Substitutional P on the Si site adjacent to substitutional P on the Si site in zirconium silicate in No. 141 (charge 0) was studied in r2SCAN meta-GGA, where its mean Bader charge per atom for 2 O atoms lying 1.5 Å from the defect center equals -1.45 e, its net Bader charge of one oxygen atom located 2.0 Å from the centre of the defect equals -1.19 e, its net Bader charge of one oxygen atom located 2.3 Å from the centre of the defect equals -1.49 e, its net Bader charge of one zirconium atom located 2.6 Å from the centre of the defect equals 2.72 e, its net Bader charge of one oxygen atom located 2.6 Å from the centre of the defect equals -1.47 e and its mean Bader charge per atom for 2 O atoms lying 2.8 Å from the defect center equals -1.49 e. Within r2SCAN meta-GGA, substitutional N on the O site adjacent to substitutional La on the Zr site in monoclinic zirconium dioxide in No. 14 (charge 0, on the O site with 4 Zr at 2.15 to 2.27 Å) is found to have a net Bader charge of one oxygen atom located 3.0 Å from the centre of the defect of -1.35 e, a net Bader charge of one oxygen atom located 3.1 Å from the centre of the defect of -1.30 e, a net Bader charge of one oxygen atom located 3.2 Å from the centre of the defect of -1.29 e, a mean Bader charge per atom for 2 O atoms lying 3.3 Å from the defect center of -1.33 e, a net Bader charge of one oxygen atom located 3.5 Å from the centre of the defect of -1.35 e and a net Bader charge of one oxygen atom located 3.6 Å from the centre of the defect of -1.29 e. Within r2SCAN on r2SCAN+rVV10 geometries, a surface O atom (bonded to H and Al, and to Ta of the adsorbate; donating an H bond to O; 0.6 Å below the adsorbate-free surface's top heavy atom) beside intact adsorbed Ta(NMe2)5 on amorphous Al₂O₃ surface at a coverage of 7.2 OH per nm² (coverage 0.45 per nm²) (remark: one small patch, and a learned potential made the glass; the surface is metastable, as it has a lower form; partly dissociated, with a bond stretched by over 18%; at best metastable, as a reacted form is lower; a bond of the surface opens) is found to have a Bader effective charge of oxygen in the ground state of -1.41 e and a Bader charge of O with the core hole (hole charge included) of -1.06 e. Within r2SCAN on r2SCAN+rVV10 geometries, an O atom (bonded to C, and to Ga of the surface) of intact adsorbed W(CO)6 on pristine GaN(101̄0) (coverage 1.01 per nm²) (remark: at best metastable, as a reacted form is lower) is found to have a Bader effective charge of oxygen in the ground state of -1.23 e, a Bader charge of O with the core hole (hole charge included) of -0.75 e and an adsorbate Bader electron gain in the core-hole state (overstates charge transfer) of 0.36. An O atom (bonded to C; one of 3 alike) of intact adsorbed Co(CO)3(NO) on bare Rh(111) (coverage 1.01 per nm²) was studied in r2SCAN on r2SCAN+rVV10 geometries (remark: at best metastable, as a reacted form is lower), where its Bader effective charge of oxygen in the ground state equals -1.13 e, its Bader charge of O with the core hole (hole charge included) equals -0.74 e and its adsorbate Bader electron gain in the core-hole state (overstates charge transfer) equals 0.91. Substitutional Ge on the Y site adjacent to substitutional F on the O site in cubic yttria in No. 206 (charge 0, on the Y site with 6 O at 2.28 Å) was studied in r2SCAN meta-GGA, where its mean Bader charge per atom for 4 O atoms lying 2.7 Å from the defect center equals -1.42 e, its net Bader charge of one yttrium atom located 2.8 Å from the centre of the defect equals 2.23 e, its net Bader charge of one yttrium atom located 2.9 Å from the centre of the defect equals 2.21 e, its net Bader charge of one yttrium atom located 3.1 Å from the centre of the defect equals 2.21 e, its mean Bader charge per atom for 2 O atoms lying 3.4 Å from the defect center equals -1.44 e and its net Bader charge of one oxygen atom located 3.5 Å from the centre of the defect equals -1.47 e. Within r2SCAN meta-GGA, O in an interstitial position in molybdenum phosphide in No. 187 (most stable site, O next to 3 Mo and 6 P) is found to have an O Bader charge of -1.13 e and an O Bader volume of 8.2 Å^3. Within r2SCAN on r2SCAN+rVV10 geometries, a surface O atom (bonded to Ir, and to W of the adsorbate; 0.8 Å above the adsorbate-free surface's top heavy atom) beside reacted WOCl4 (split into Cl3OW (on Ir and O) and Cl (on Ir)) on Ir(111) with a quarter monolayer of O adsorbed at fcc hollows in a (2×2) pattern (coverage 0.98 per nm²) (remark: other products may be lower) is found to have a Bader effective charge of oxygen in the ground state of -0.87 e and a Bader charge of O with the core hole (hole charge included) of -0.64 e. A surface O atom (bonded to H and 3 In; 0.8 Å below the adsorbate-free surface's top heavy atom) beside reacted acetic acid (split into C2H3O2 (on In) and H (on O)) on bixbyite-phase In₂O₃(111) after hydroxylation, with 3.4 OH/nm² in bridging positions (coverage 0.56 per nm²) was studied in r2SCAN on r2SCAN+rVV10 geometries (remark: other products may be lower), where its Bader effective charge of oxygen in the ground state equals -1.31 e and its Bader charge of O with the core hole (hole charge included) equals -0.86 e. Within r2SCAN on r2SCAN+rVV10 geometries, an O atom (in C5H7O2; bonded to C, and to Si of the surface; one of 2 alike) of reacted acetylacetone (enol) (split into C5H7O2 (on C and Si) and H (on C)) on clean 4H-SiC (112̄0) (coverage 0.93 per nm²) (remark: other products may be lower) is found to have a Bader effective charge of oxygen in the ground state of -1.41 e, a Bader charge of O with the core hole (hole charge included) of -0.81 e, an adsorbate Bader electron gain in the core-hole state (overstates charge transfer) of 0.26 and a difference between the highest and lowest initial-state O 1s shifts of like atoms of 0.09 eV. A surface O atom (bonded to H and Ga, and to Sn of the adsorbate; donating an H bond to O; 0.4 Å below the adsorbate-free surface's top heavy atom; one of 2 alike) beside the adsorbed product of the step O-H* + O-Sn(NMe2)3* → (O)2Sn(NMe2)2* + HNMe2 (earlier: Sn(NMe2)4 binds at O-H and loses NMe2 as HNMe2) on hydroxylated β-Ga₂O₃(010) at a terminal OH coverage of 5.8 nm⁻² and a bridging OH coverage of 5.8 nm⁻² (coverage 0.73 per nm²) was studied in r2SCAN on r2SCAN+rVV10 geometries (remark: the product may have lower forms), where its Bader effective charge of oxygen in the ground state equals -1.30 e, its Bader charge of O with the core hole (hole charge included) equals -0.82 e and its difference between the highest and lowest initial-state O 1s shifts of like atoms equals 0.05 eV. Within r2SCAN meta-GGA, substitutional Y on the Ge site adjacent to substitutional Si on the Ge site in hexagonal germania (charge -1) is found to have a net Bader charge of one oxygen atom located 4.0 Å from the centre of the defect of -1.26 e, a net Bader charge of one germanium atom located 4.1 Å from the centre of the defect of 2.48 e, a net Bader charge of one oxygen atom located 4.9 Å from the centre of the defect of -1.26 e and a net Bader charge of one germanium atom located 4.9 Å from the centre of the defect of 2.48 e.